α-quartz silicon dioxide (space group P3221, trigonal), pair made of hafnium on the silicon site and hafnium on the silicon site, charge -1, spin 1/2, about C1 symmetry, nucleus: O with 2 Hf at 1.93 to 1.97 Å, 1.97 Å from the atom with the most spin by PBEsol on HSE06 geometries (remark: the sign means little, as η is near 1) → quadrupole coupling eQVzz/h of ¹⁷O 1.49 MHz
β-trisilicon tetranitride, pair made of phosphorus on the silicon site and a nitrogen vacancy defect, on the N site with 3 Si neighbours at a mean 1.74 Å, net spin 0 μB at charge -2 and 1 μB at charge -3 by DFT-r2SCAN (remark: it has rearranged away from the named sites; such values missed their lab check) → relaxation energy (charge -2, from the geometry of charge -3) 1.03 eV, Huang Rhys factor (charge -2, from the geometry of charge -3) 21, effective phonon energy (charge -2, along the -2/-3 configuration coordinate) 42 meV, relaxation energy (charge -3, from the geometry of charge -2) 1.55 eV, Huang Rhys factor (charge -3, from the geometry of charge -2) 57, effective phonon energy (charge -3, along the -2/-3 configuration coordinate) 24 meV
slab model of the orthorhombic Pca21 Hf0.5Zr0.5O2 (100) surface (free-standing, 6 cation layers), polar axis c, Hf and Zr in alternate planes, 1×2 cell, bare, doped with 2 Sc for Hf and 1 O vacancy per 51 Å² cell, dopants in the middle layers by LDA on r2SCAN+rVV10 geometries (remark: not checked against measurements; the doped film is only metastable; includes a rearrangement of a face; its sign can depend on which middle layer the dopants took) → change on doping in the vacuum-level step (face with the higher vacuum level before doping minus face with the lower vacuum level before doping) -0.21 eV
ZrSSe (S-Zr-Se upward) on HfSe2, AbC AcB stacked heterobilayer, sites lettered from the bottom, anions in capitals, strained to a common lattice by optB86b-vdW (remark: not checked against measurements) → valence band maximum relative to the vacuum above -5.602 eV, conduction band minimum relative to the vacuum above -5.339 eV
the reaction SiBr2CH3* → SiBrCH3* + Br* on Si-terminated hexagonal MoSi2(10-11) by harmonic transition-state theory on r2SCAN+rVV10//rev-vdW-DF2 (remark: the same calculation in rev-vdW-DF2 missed its lab check on barriers; the surface itself rearranges; no saddle, as the path falls straight to the products) → log10 of the backward rate constant in s⁻¹ (300 °C, per site at unit coverages) 3.3
hexagonal vanadium mononitride (VN) (space group P-6m2, hexagonal), cadmium hopping between interstitial positions by DFT-r2SCAN → Bader charge of Cd (at the transition state) 0.78 e, magnetic moment of Cd (at the transition state) 0.01 μB, relaxation volume (at the transition state) 27.4 Å³, shortest Cd-N distance (at the transition state) 1.94 Å, shortest Cd-V distance (at the transition state) 2.20 Å
transition state in the aqueous oxidation of the Si-Si bond of Si(SiH3)F2-SiH3 (a cluster model of silicon) by H2O2, no further explicit waters, etchant at 1 mol/L, one-step oxidation; at this point: 2 Si-O bonds form, Si-Si breaks, O-O breaks and H transfer by B3LYP-D4/C-PCM (remark: a closed shell was kept, though an open one is lower) → Si-Si distance (bond to the leaving group) 2.484 Å, magnitude of the imaginary frequency 501 cm-1, Si-O distance (forming bond) 1.854 Å, angle between the forming bond and the bond to the leaving group 73 degrees
amorphous phase of In-Ga-Zn-O with 1:3:2 cation stoichiometry, O atom (bonded to 1 In and 2 Ga; 2.84 Å from the defect) at interstitial H (charge -1; as H on metal; nearest metals Ga at 1.8 Å, In at 1.9 Å, Ga at 3.1 Å, Ga at 3.3 Å and Ga at 3.3 Å) by DFT-r2SCAN (remark: not checked against measurements; a learned potential made the glass; usually not the lowest form at this charge; includes a lasting rearrangement of the glass; without the cell's charged background, about 0.2 eV higher per unit of positive charge; with the core hole its sign may differ) → initial-state O 1s binding-energy shift (relative to its element's mean in the defect-free film) 0.35 eV, initial-state O 1s binding-energy shift (relative to the same atom without the defect) -0.10 eV
reaction Hf(NH2)Cp2Cl2* → Hf(NH2)Cp2Cl* + Cl* on Hf/N-terminated HfN(100) by optB88-vdW//rev-vdW-DF2 (remark: the same calculation in rev-vdW-DF2 missed its lab check; an adsorbate's ring lies on the surface, and has nearly left its metal) → activation barrier from the adsorbed reactant 0.49 eV
post-reaction complex for the gas-phase ligand metathesis TaH(CH3)3Cl + AlH3 → TaH2(CH3)3 + AlH2Cl, singlet by ωB97X-D3(BJ) → entropy at 298 K and 1 bar relative to the separated reactants -153.2 J/(mol K), Ta-Al distance (additional bond between the two reactants) 2.70 Å, Ta-Al Mayer bond order (additional bond between the two reactants) 0.59, Ta-H distance (additional bond between the two reactants) 1.88 Å, Ta-H Mayer bond order (additional bond between the two reactants) 0.53, H-Al distance (additional bond between the two reactants) 1.72 Å
Si0.5Ge0.5(100) with Si–OH and Ge–H on every dimer, alternating sides along the dimer row, C atom (in C11H24N3Zr; bonded to 3 H and N; one of 6 alike) of reacted ZrCp(NMe2)3 (turned into C11H24N3Zr (with H from the slab, on O)), coverage 0.82 per nm² by HSE06 ΔSCF on r2SCAN+rVV10 geometries (remark: not checked against measurements; one random arrangement of the alloy; other products may be lower) → core-level C 1s binding-energy shift (relative to C bonded to 3 H and N in gaseous ZrCp(NMe2)3) -0.65 eV
hexagonal La2O3 (space group P-3m1), Co on La's site, net spin 3 μB at charge -1 and 2 μB at charge -2, in a metastable form at charge -1 by DFT-r2SCAN (remark: it has rearranged away from the named sites; such values missed their lab check) → emission width at 0 K (electron capture at charge -1) 0.45 eV